How well do first-principles methods describe ErFe4Al8 (I4/mmm)?

Lattice constant a: calculated: DFT (PBE) 8.677 Å | experiment: 8.73 Å (ThMn12 type, X-ray diffraction)
Lattice constant c: calculated: DFT (PBE) 5.016 Å | experiment: 5.04 Å (ThMn12 type, X-ray diffraction)